{"compound": "adsorbate-free GaN(10-10)", "system": "reaction C3H8(g) → CH(CH3)2* + H* (dissociative adsorption; CH(CH3)2 goes to the Ga atom and H to the N atom) at two top atoms that face each other across a trough (bare Ga and bare N), A = 1.32 nm² per surface cell", "method": "r2SCAN+rVV10", "remark": "this method missed its lab check on barriers", "activation barrier (from the adsorbed state) [eV]": 0.81, "transition-state energy (relative to the separated reactants) [eV]": 0.31, "reverse barrier [eV]": 1.41, "overall barrier (largest rise from any state to a later one) [eV]": 0.81}
{"compound": "bare cubic TaN(100), distorted", "system": "C atom (bonded to 2 H and 2 C; 3.0 Å above the adsorbate-free surface's top heavy atom) of intact adsorbed BuSH, coverage 0.65 per nm²", "method": "r2SCAN ΔSCF on r2SCAN+rVV10 geometries", "remark": "not checked against measurements; the thin slab distorts; the surface is metastable, as it has a lower form; the slab is probably too thin, so it may be 0.4 eV off", "initial-state part of the C 1s shift (relative to C bonded to 2 H and 2 C in gaseous BuSH, 1.52 and 1.53 Å from its heavy neighbours, after adding the adsorbate-free surface's work function) [eV]": 0.72}
{"compound": "Re_3 cluster on the clean W-terminated WC(0001) surface", "system": "unreacted with the surface", "method": "DFT-PBEsol", "remark": "the same calculation in r2SCAN+rVV10 missed its lab check", "energy of the heaped or upright form less the flat-lying form [eV]": 3.17}
{"compound": "bimolecular gas-phase exchange Ta(CH3)3Br2 + Al(CH3)3 → Ta(CH3)4Br + Al(CH3)2Br", "method": "ωB97X-D3(BJ)", "Ta-C distance (new bond in the first product) [Å]": 2.13, "Ta-C Mayer bond order (new bond in the first product)": 1.11, "Hirshfeld charge on the Ta in the first product [e]": 0.71, "Al-Br distance (new bond in the second product) [Å]": 2.27, "Al-Br Mayer bond order (new bond in the second product)": 1.12, "Hirshfeld charge on the Al in the second product [e]": 0.55}
{"compound": "breaking of the Si-Ge bond in a cluster model of SiGe, SiH2(OH)-Ge(SiH3)3, on reaction with F⁻ in the aqueous phase", "system": "3 additional explicit water molecules, 1 M etchant, associative mechanism", "method": "r2SCAN-D4/SMD//B3LYP-D4", "remark": "this method missed its lab check; ωB97M-V's barriers for Ge and SiGe are far above those from measured etch rates", "Gibbs energy barrier at 25 °C (largest rise from the reactants or any minimum reached first) [kJ/mol]": 32.4, "log10 of the Eyring rate per bond in s⁻¹ (25 °C, 1 mol/L of etchant)": 7.1}
{"compound": "HZO", "space_group": "Pc, #7", "system": "W-Y pair (W_Hf–Y_Zr), polar orthorhombic phase, Hf and Zr in alternate (001) planes, charge -1, spin 1, about C1 symmetry, nucleus: Hf with 7 O at 2.03 to 2.26 Å, 3.48 Å from the atom with the most spin", "method": "DD-PBE0 on HSE06 geometries", "net spin on the atom (in its Voronoi cell) [electrons]": 0.003}
{"compound": "gaseous SeCl", "system": "name: selenium monochloride", "method": "G0W0@ωB97X-D3(BJ)//ωB97X-D3(BJ)", "remark": "not checked against measurements", "binding energy of occupied level 1 (counted from the highest, with levels of like energy grouped) [eV]": 9.3, "binding energy of occupied level 2 (counted from the highest, with levels of like energy grouped) [eV]": 9.6, "binding energy of occupied level 3 (counted from the highest, with levels of like energy grouped) [eV]": 10.5, "binding energy of occupied level 4 (counted from the highest, with levels of like energy grouped) [eV]": 12.7, "binding energy of occupied level 5 (counted from the highest, with levels of like energy grouped) [eV]": 13.1, "binding energy of occupied level 6 (counted from the highest, with levels of like energy grouped) [eV]": 13.6}
{"compound": "amorphous ternary oxide containing indium and gallium in a mole ratio of 1 to 5", "system": "O atom (bonded to 2 In and 2 Ga at 1.89 to 2.29 Å), quenched sample no. 6, free of defects", "method": "DFT (r2SCAN)", "remark": "such values missed their lab check; a learned potential made the glass", "quadrupole coupling C_Q of ¹⁷O [MHz]": -2.07, "field-gradient asymmetry η": 0.82}
{"compound": "gas-phase CH4 activation by MoI4 through oxidative addition to yield MoH(CH3)I4", "method": "PBE0-D3(BJ)//ωB97X-D3(BJ)", "remark": "the same calculation in ωB97M-V missed its lab check on activation energies", "activation enthalpy at 298 K (from separated reactants, singlet path) [kJ/mol]": 196.3}
{"compound": "La2Si2O7 in the amorphous state", "system": "one H2O molecule, at one cell's bottleneck, in a ring of 3 La, 1 Si and 4 O atoms, centred 1.66 Å from the nearest atom of the undisturbed glass, closest contact H to O 1.40 Å", "method": "transition-state theory on r2SCAN+rVV10", "remark": "not checked against measurements; a learned potential made the glass; bonds of the glass change; may hold only below about 10^-4 Pa; for the intact gas, which may also react with the glass; uncertain by an order of magnitude or more; a real film may be far more permeable", "log10 of the permeability in mol/(m s Pa) (that cell's, dilute gas, 25 °C)": -29.5}
{"compound": "the reaction CH2CCHCHCHCCH* → CHCCHCHCHCCH* + H* on Rh(100)", "method": "harmonic transition-state theory on r2SCAN+rVV10//rev-vdW-DF2", "remark": "the same calculation in rev-vdW-DF2 missed its lab check on barriers", "log10 of the forward rate constant in s⁻¹ (200 °C)": 11.3, "log10 of the forward rate constant in s⁻¹ (300 °C)": 11.6, "log10 of the forward rate constant in s⁻¹ (400 °C)": 11.8, "log10 of the backward rate constant in s⁻¹ (300 °C, per site at unit coverages)": 6.5, "log10 of the reaction probability per collision from the gas (300 °C)": 0.0}
{"compound": "α-cristobalite SiO2(101) with 4.9 single silanols per nm²", "system": "band of the O-H stretch of OH bonded to Hf (the 3rd highest in wavenumber of 3 such; one mode per cell) at the reacting site before the step Hf-O-H* + SiMe3(NMe2) → Hf-O-SiMe3* + HNMe2 (earlier: HfCl4 binds at O-H and loses Cl as HCl, then H2O replaces the grafted group's Cl with OH, releasing HCl (three times)), 1.6 nm² cell", "method": "DFT-PBEsol", "mean length of the stretching bonds [Å]": 0.973}
{"compound": "O vacancy in amorphous In–Y–O with a cation ratio In:Y of 5:1", "system": "site-averaged", "method": "DD-PBE0 + transition-state theory with r2SCAN prefactors", "remark": "a learned potential made the glass; not checked against measurements", "log10 of the lowest-barrier hop's rate per second (charge +2, the vacancy moves, at 100 °C)": 4.0, "log10 of the lowest-barrier hop's rate per second (charge +2, the vacancy moves, at 250 °C)": 6.6, "log10 of the lowest-barrier hop's rate per second (charge +2, the vacancy moves, at 400 °C)": 8.0}
{"compound": "hydrogen interstitial (H_i) in amorphous SnO2", "system": "defect charge -1, Sn–H bond of 1.71 Å, H to nearest O 2.36 Å", "method": "DFT (r2SCAN)", "remark": "a learned potential made the glass; this method's wavenumbers just missed their lab check", "highest harmonic wavenumber of H [cm-1]": 1916, "Bader charge of H [e]": -0.32}
{"compound": "AlN(10-10) slab with each top Al terminated by a single NH2 and each top N by a single H", "system": "N atom (in C2H8AlN2; bonded to H, N and Al; accepting 2 H bonds from N, donating an H bond to N) of the adsorbed product of the step N-AlEt2* + N2H4 → N-AlEt(NHNH2)* + C2H6 (earlier: AlEt3 monomer binds at N-H and loses Et as C2H6), adsorbate coverage of 1.08 per nm²", "method": "r2SCAN ΔSCF on r2SCAN+rVV10 geometries", "remark": "its lab check passed, but had no case like this; the product may have lower forms", "core-level N 1s binding energy (from the vacuum level of the adsorbate-free surface, calibrated to one measured line) [eV]": 402.24, "core-level N 1s binding-energy shift (relative to the substrate's own line) [eV]": 1.37, "initial-state part of the N 1s shift (relative to the substrate's own line) [eV]": 0.47, "final-state (screening) part of the N 1s shift (relative to the substrate's own line) [eV]": 0.90}
{"compound": "alpha-tin monoxide", "system": "O monovacancy (V_O), net magnetization 1 μB (q = +1), 0 μB (q = 0)", "method": "DFT (r2SCAN)", "remark": "one charge is never the lowest (negative U); such values missed their lab check", "effective phonon energy (charge +1, along the +1/0 configuration coordinate) [meV]": 14, "relaxation energy (charge 0, from the geometry of charge +1) [eV]": 0.44, "Huang Rhys factor (charge 0, from the geometry of charge +1)": 21, "effective phonon energy (charge 0, along the +1/0 configuration coordinate) [meV]": 16}